{"formula": "YHfCu4", "sg": "#123", "case": "(101) facet, t_film = 9.3 Å", "xc": "SG4", "work function φ [eV]": 4.15}